Calculated properties

Within HSE06 hybrid DFT, Mg on Si's site next to N on O's site in α-quartz SiO2 (space group P3221) (in its lowest form at each charge) (remark: its two charges lie on unlike sites or axes; not checked against measurements) is found to have a transition level above valence band (+1/0) of 2.40 eV.